Computed values

a-In–Ga–Zn–O with cation ratio In:Ga:Zn = 3:1:2, O atom (neighbours Ga at 1.85 Å (which has 4 O), Zn at 2.00 Å (3 O), In at 2.05 Å (5 O), Zn at 2.42 Å (6 O); 2.78 Å from the defect) at an O vacancy (charge 0; the missing O was bonded to 1 In and 2 Zn; nearest metals Zn at 1.7 Å, Zn at 1.8 Å, In at 1.8 Å, In at 3.2 Å and Ga at 3.5 Å) | r2SCAN with half a core hole (remark: such values missed their lab check; a learned potential made the glass) | O K-edge XANES onset shift (same atom, with defect minus without) -0.23 eV | ΔE_centroid (O K-edge XAS, relative to the same atom without the defect) -0.22 eV
a-GaZnO (Ga:Zn = 1:5), O atom (neighbours Zn at 1.96 Å (which has 4 O), Zn at 1.99 Å (3 O), Zn at 2.06 Å (4 O), Zn at 2.10 Å (5 O); 2.49 Å from the defect) at an O vacancy (charge 0; the missing O was bonded to 1 Ga and 2 Zn; nearest metals Zn at 1.6 Å, Zn at 1.6 Å, Ga at 1.6 Å, Zn at 3.2 Å and Zn at 3.4 Å) | r2SCAN with a full core hole (remark: such values missed their lab check; a learned potential made the glass) | O K-edge XANES onset shift (same atom, with defect minus without) -0.36 eV | ΔE_centroid (O K-edge XAS, relative to the same atom without the defect) -0.16 eV
amorphous In-Ga-Zn oxide (In:Ga:Zn = 3:1:1), O atom (neighbours Ga at 1.86 Å (which has 4 O), In at 2.03 Å (4 O), Zn at 2.07 Å (4 O); 2.88 Å from the defect) at an O vacancy (charge +2; the missing O was bonded to 4 In; nearest metals In at 2.2 Å, In at 2.5 Å, In at 2.6 Å, In at 2.7 Å and In at 3.1 Å) | r2SCAN with a full core hole (remark: such values missed their lab check; a learned potential made the glass) | O K-edge XANES onset shift (same atom, with defect minus without) -1.27 eV | ΔE_centroid (O K-edge XAS, relative to the same atom without the defect) -0.26 eV
a-GaZnO (Ga:Zn = 5:1), O atom (neighbours Ga at 1.83 Å (which has 4 O), Ga at 1.89 Å (5 O), Ga at 1.93 Å (3 O); 3.0 Å from the defect) at an O vacancy (charge 0; the missing O was bonded to 3 Ga; nearest metals Ga at 1.5 Å, Ga at 1.6 Å, Ga at 2.3 Å, Ga at 3.4 Å and Ga at 3.4 Å) | LAK with a full core hole on r2SCAN geometries (remark: such values missed their lab check; a learned potential made the glass) | O K-edge XANES onset shift (same atom, with defect minus without) -0.21 eV | ΔE_centroid (O K-edge XAS, relative to the same atom without the defect) 0.05 eV
a-InGaO (In:Ga = 1:1), O atom (neighbours In at 2.08 Å (which has 5 O), In at 2.10 Å (6 O), In at 2.13 Å (5 O); 2.38 Å from the defect) at an O vacancy (charge +2; the missing O was bonded to 3 In and 1 Ga; nearest metals In at 2.1 Å, Ga at 2.2 Å, In at 2.3 Å, In at 2.6 Å and Ga at 3.4 Å) | LAK with a full core hole on r2SCAN geometries (remark: such values missed their lab check; a learned potential made the glass) | O K-edge XANES onset shift (same atom, with defect minus without) -0.56 eV | ΔE_centroid (O K-edge XAS, relative to the same atom without the defect) 0.24 eV
amorphous In-Ga-Zn oxide (In:Ga:Zn = 3:2:1), O atom (of a hydroxyl; neighbours Ga at 2.02 Å (which has 5 O), In at 2.17 Å (6 O), In at 2.21 Å (6 O); H at 0.994 Å; 0.99 Å from the defect) at interstitial H (charge +1; as a hydroxyl; nearest metals Ga at 2.4 Å, Ga at 2.6 Å, Ga at 2.6 Å, In at 2.6 Å and In at 2.9 Å) | r2SCAN with half a core hole (remark: such values missed their lab check; a learned potential made the glass) | O K-edge XANES onset shift (same atom, with defect minus without) 2.20 eV | ΔE_centroid (O K-edge XAS, relative to the same atom without the defect) 1.73 eV
a-InZnO (In:Zn = 1:5), O atom (of a hydroxyl; neighbours Zn at 1.99 Å (which has 5 O), Zn at 2.03 Å (4 O), Zn at 2.15 Å (5 O); H at 0.967 Å; 0.97 Å from the defect) at interstitial H (charge +1; as a hydroxyl; nearest metals Zn at 2.2 Å, Zn at 2.3 Å, Zn at 2.5 Å, Zn at 2.8 Å and Zn at 2.9 Å) | r2SCAN with half a core hole (remark: such values missed their lab check; a learned potential made the glass) | O K-edge XANES onset shift (same atom, with defect minus without) 1.29 eV | ΔE_centroid (O K-edge XAS, relative to the same atom without the defect) 1.42 eV
a-In–Ga–Zn–O with cation ratio In:Ga:Zn = 5:1:6, O atom (neighbours Zn at 1.94 Å (which has 3 O), Zn at 1.98 Å (4 O), Zn at 1.98 Å (4 O), In at 2.16 Å (5 O); 3.17 Å from the defect) at an O vacancy (charge +2; the missing O was bonded to 1 In and 2 Zn; nearest metals In at 2.2 Å, Zn at 2.7 Å, Zn at 2.8 Å, Zn at 2.8 Å and Zn at 3.0 Å) | r2SCAN with half a core hole (remark: such values missed their lab check; a learned potential made the glass; includes a lasting rearrangement of the glass) | O K-edge XANES onset shift (same atom, with defect minus without) 0.04 eV | ΔE_centroid (O K-edge XAS, relative to the same atom without the defect) -0.04 eV
a-GaZnO (Ga:Zn = 1:2), O atom (of a hydroxyl; neighbours Zn at 1.97 Å (which has 4 O), Zn at 2.01 Å (5 O), Zn at 2.05 Å (4 O); H at 0.980 Å; 0.98 Å from the defect) at interstitial H (charge +1; as a hydroxyl; nearest metals Zn at 2.3 Å, Zn at 2.4 Å, Ga at 2.5 Å, Zn at 2.5 Å and Zn at 2.6 Å) | r2SCAN with half a core hole (remark: such values missed their lab check; a learned potential made the glass) | O K-edge XANES onset shift (same atom, with defect minus without) 2.78 eV | ΔE_centroid (O K-edge XAS, relative to the same atom without the defect) 1.52 eV
amorphous Ga-Zn oxide (Ga:Zn = 1:1), O atom (neighbours Ga at 1.93 Å (which has 4 O), Zn at 1.94 Å (4 O), Ga at 2.00 Å (3 O), Zn at 2.07 Å (4 O); 1.7 Å from the defect) at an O vacancy (charge 0; the missing O was bonded to 2 Ga and 1 Zn; nearest metals Ga at 1.4 Å, Zn at 1.8 Å, Ga at 2.0 Å, Zn at 3.1 Å and Zn at 3.2 Å) | LAK with a full core hole on r2SCAN geometries (remark: such values missed their lab check; a learned potential made the glass) | O K-edge XANES onset shift (same atom, with defect minus without) 0.17 eV | ΔE_centroid (O K-edge XAS, relative to the same atom without the defect) 0.45 eV